Task: estimate the DFT-r2SCAN result for Ni12Tb2Ge7 (P-6, hexagonal).
Answer: formation energy -0.48 eV per atom

Task: estimate the DFT-r2SCAN result for Ti6CN5 (C2/m, monoclinic).
Answer: formation energy -1.81 eV per atom

Q: What does r²SCAN+rVV10 give for CuNbO3 (C2/m)?
A: The formation energy is -2.17 eV per atom.

Q: What does HSEsol give for BaMg11Zn12Se24 (Pm)?
A: The formation energy is -1.13 eV per atom.

Q: What does DFT-r2SCAN give for Ni5Co5Fe2 (C2/m, monoclinic)?
A: The formation energy is -0.04 eV per atom.

Q: What does DFT-r2SCAN give for FeTa8 (R-3, rhombohedral)?
A: The formation energy is 0.05 eV per atom.

Task: estimate the r²SCAN+rVV10 result for Hf2SnSb3 (Pmn21).
Answer: formation energy -0.47 eV per atom

Task: estimate the r²SCAN+rVV10 result for In4NiCa (Cmcm, orthorhombic) (non-spin-polarized).
Answer: formation energy -0.39 eV per atom

Q: What does DFT-r2SCAN give for Ga2ZnLi6 (Cmcm, orthorhombic)?
A: The formation energy is -0.26 eV per atom.

Task: estimate the DFT-r2SCAN result for kagome Sn2Fe3 (R-3m, rhombohedral).
Answer: formation energy 0.07 eV per atom

Q: What does DFT-r2SCAN give for In2Ti6O (C2/m, monoclinic)?
A: The formation energy is -0.84 eV per atom.

Q: What does rev-vdW-DF2 give for Nb5Se2 (I4/mmm)?
A: The formation energy is -0.45 eV per atom.

Task: estimate the r²SCAN+rVV10 result for Cr3RbO8 (C2/m, monoclinic).
Answer: formation energy -2.09 eV per atom

Experiment gives MgS (Fm-3m) a formation enthalpy of -346 kJ/mol (rock salt).
Q: What does r²SCAN+rVV10 give for rock-salt MgS?
A: The formation energy is -1.70 eV per atom.

Q: What does r²SCAN+rVV10 give for MgHg4Se5 (I-4)?
A: The formation energy is -0.46 eV per atom.

Task: estimate the r²SCAN+rVV10 result for CrGa15Bi8P8 (C2).
Answer: formation energy -0.16 eV per atom

Q: What does DFT-r2SCAN give for Ti4ZrN2 (R-3m, rhombohedral)?
A: The formation energy is -1.16 eV per atom.

Q: What does DFT-r2SCAN give for ZrSb (P6_3/mmc, hexagonal)?
A: The formation energy is -0.79 eV per atom.

Q: What does DFT-r2SCAN give for SnZn4Cu7 (P-1, triclinic)?
A: The formation energy is -0.03 eV per atom.

Task: estimate the r²SCAN+rVV10 result for MgCa3Te4 (Pm-3m, cubic).
Answer: formation energy -1.65 eV per atom

Q: What does DFT-r2SCAN give for PtTl (P63/mmc)?
A: The formation energy is -0.19 eV per atom.

Task: estimate the DFT-HSE06 result for Bi4SbSi5O18 (Pm, monoclinic).
Answer: formation energy -2.08 eV per atom

Q: What does DFT-r2SCAN give for YZrRh2 (Fm-3m)?
A: The formation energy is -0.80 eV per atom.

Task: estimate the DFT-r2SCAN result for La31V (P4/mmm).
Answer: formation energy 0.03 eV per atom

Q: What does r²SCAN+rVV10 give for ordered Mg0.25Hg0.75N (P-43m, cubic) (non-spin-polarized)?
A: The formation energy is 1.12 eV per atom.

Q: What does r²SCAN+rVV10 give for IrCs4O4 (C2/m, monoclinic)?
A: The formation energy is -1.41 eV per atom.

Q: What does DFT-r2SCAN give for Zn4Rh3Li (I4/mmm, tetragonal)?
A: The formation energy is -0.47 eV per atom.

Q: What does DFT-r2SCAN give for Hf15SbN8 (Imm2, orthorhombic)?
A: The formation energy is -1.20 eV per atom.

Task: estimate the DFT-r2SCAN result for CuOsTi (P6_3/mmc, hexagonal).
Answer: formation energy -0.30 eV per atom

Q: What does DFT-r2SCAN give for LaAu2Al2 (P4/nmm)?
A: The formation energy is -0.83 eV per atom.

Q: What does DFT-r2SCAN give for Zn2CdSe3 (Cc, monoclinic)?
A: The formation energy is -0.81 eV per atom.

Q: What does DFT-r2SCAN give for Zr15CoO32 (P1, triclinic)?
A: The formation energy is -3.52 eV per atom.